Computed values

an extra Ga atom in amorphous Ta2O5, charge +3, mean over cells' lowest sites; r²SCAN (remark: this method missed its lab check; a learned potential made the glass); shortest interatomic distance from Ga 1.82 Å